Q: What does hybrid DFT (HSE06) give for an Au interstitial in alpha-quartz silica (charge +2, spin 1/2, about C2 symmetry, nucleus: Si with 4 O at 1.57 to 1.70 Å, 2.88 Å from the atom with the most spin, mean of 2 alike) (remark: the isotropic part lacks core polarization)?
A: The isotropic ²⁹Si hyperfine coupling a is 5.35 MHz and the axial ²⁹Si hyperfine coupling b (A∥ = a + 2b) is 0.35 MHz.

Q: What does r2SCAN with HSE06 band edges give for Ga-site Cu in gallium arsenide (using elemental reference phases for the atomic chemical potentials) (remark: not checked against measurements)?
A: The formation energy with Fermi level in mid gap is 1.66 eV and the most stable charge with Fermi level in mid gap is -2 e.